Computed values

Compound; Symmetry; Case; Functional; Result
chalcopyrite ZnGeP2(110); I-42d, No. 122; 3.9 Å slab; LDA; ionization energy 5.91 eV
Na3SbO4; P-43n, No. 218; tin replacing antimony, 1 of 4 replaced; PBEsol; "total magnetization of the cell 1 μ_B; largest atomic spin magnetic moment 0.161 μ_B"